Q: What does PBEsol+SOC give for corundum V2O3 (-1% biaxial strain in the (10-10) plane)?
A: The electronic DOS in a window of about ±0.2 eV centered on the Fermi energy is 0.328 states/eV per atom, the largest atomic spin magnetic moment is 1.004 Bohr magnetons and the maximum magnitude of the site-projected orbital moment is 0.011 Bohr magnetons.
Measurements on unstrained V2O3 (R-3c) find an ordered moment of 1.2 μB (for V).